Calculated properties

HSE06 run on threefold vacancy beside Y in HfO2, 4 nm on 3.3 nm of SiO2 finished: binding energy = 0.747 eV